First-principles data

Q: What does r²SCAN+rVV10 give for tetrakis(dimethylamido)hafnium adsorbed on a full inhibitor layer of bis(dimethylamino)dimethylsilane (bound by SiMe2(NMe2)2 + H* → SiC4H12N* + C2H7N; 2.0 per nm²), less one molecule per cell, on β-Si3N4(0001) with 6.0 OH and 6.0 NH per nm² (1.50 nm² cell) (remark: not checked against measurements; the slab has a lower form)?
A: The molecular adsorption energy (negative if bound) is -1.16 eV.

Q: What does r²SCAN+rVV10 give for Mo(CO)6 adsorbed on a full inhibitor layer of acetic acid (bound by AcOH + OH* → C2H3O2* + H2O; 5.4 per nm²) on OH-terminated amorphous Al₂O₃ (7.2 OH nm⁻²) (1.11 nm² supercell) (remark: not checked against measurements; one patch of a glass that a learned potential made; the reference layer relaxed to a lower form; the slab has a lower form)?
A: The molecular adsorption energy (negative if bound) is -0.57 eV.

Q: What does rev-vdW-DF2//r²SCAN+rVV10 give for HfCl4 adsorbed on a full inhibitor layer of (dimethylamino)trimethylsilane (bound by SiMe3(NMe2) + H* → SiC3H9* + C2H7N; 2.8 per nm²), less one molecule per cell, on amorphous SiO2 with 4.1 OH per nm² (1.45 nm² cell) (remark: not checked against measurements; one patch of a glass that a learned potential made; the slab has a lower form)?
A: The molecular adsorption energy (negative if bound) is -0.67 eV.

Q: What does rev-vdW-DF2//r²SCAN+rVV10 give for Mo(CO)6 adsorbed on a full inhibitor layer of butylamine (bound by BuNH2 → C4H10N* + ½ H2; 5.9 per nm²) on Mo(110) (clean surface) (1.54 nm² supercell) (remark: not checked against measurements)?
A: The molecular adsorption energy (negative if bound) is -0.31 eV.